First-principles data

Formula	Case	Theory	Remark	Result
an NbOI2-type monolayer of TaOClBr (Cl and Br on alternate bridges, with the metals paired across Cl)	in a form with no polar shift, on its own relaxed lattice	r2SCAN	not checked against measurements; it has no polar well	relative energy vs. the polar state 0.0 meV per 8-atom cell
1L NbOFCl (NbOI2 prototype) with alternating Cl and F bridges and Cl-bridged metal dimers	undistorted form, lattice and atoms fully relaxed	LDA	not checked against measurements; it has no polar well	relative energy vs. the polar state 0.08 meV per 8-atom cell
1L TaOClI (NbOI2 prototype) with alternating Cl and I bridges and Cl-bridged metal dimers	without the polar distortion, lattice held at that of the polar form	PBEsol	not checked against measurements; it has no polar well	relative energy vs. the polar state 0.0 meV per 8-atom cell
1L NbOClI (NbOI2 prototype) with alternating Cl and I bridges and Cl-bridged metal dimers	antipolar configuration, cell rows with alternating polarization, in-plane lattice fixed to the polar form	r2SCAN+rVV10	not checked against measurements	relative energy vs. the polar state -0.1 meV per 8-atom cell
single-layer TiOBr2 with the NbOI2-type structure	in a form with the cell's two metals shifted opposite ways, on its own relaxed lattice	LDA	not checked against measurements	relative energy vs. the polar state 4.82 meV per 8-atom cell
single-layer TiOF2 with the NbOI2-type structure	antipolar configuration, cell rows with alternating polarization, in-plane lattice fixed to the polar form	LDA	not checked against measurements; the polar form is unstable	relative energy vs. the polar state -15.20 meV per 8-atom cell
Janus monolayer of NbOClBr (NbOI2-type) with Cl facing up and Br facing down	lowest structure found in 1×2 supercell search, polar lattice, SG P1	r2SCAN+rVV10	not checked against measurements; only roughly relaxed, and may have returned to the polar or another known form	relative energy vs. the polar state 3 meV per 8-atom cell; magnitude of the vacuum-level difference across it 0.44 V; out-of-plane distance Δz between the two surface atomic planes 4.06 angstrom
an NbOI2-type monolayer of NbOF2	in a form that is antipolar, with alternate rows of cells reversed, on the polar form's lattice	PBEsol	not checked against measurements	relative energy vs. the polar state -3.7 meV per 8-atom cell